First-principles data

With DFT-HSE06, we obtain for La2PtCu (space group Amm2) (remark: without LO-TO splitting) a highest-frequency Γ mode without LO–TO splitting of 133 cm-1.
With SevenNet-l3i5 (machine-learned potential), we obtain for cubic Ag1 Cu1 Mg1 Sc1 (space group F4̄3m, no. 216) (remark: without LO-TO splitting) a highest-frequency Γ mode without LO–TO splitting of 203 cm-1.
With DFT-HSE06, we obtain for trigonal As2 Mg1 Zn2 (space group P3̄m1, no. 164) (in the unit cell of MgZn₂P₂) (remark: without LO-TO splitting) a highest-frequency Γ mode without LO–TO splitting of 271 cm-1.
With DFT-PBEsol, we obtain for MgZrZn (space group P4/nmm) (remark: without LO-TO splitting) a highest-frequency Γ mode without LO–TO splitting of 238 cm-1.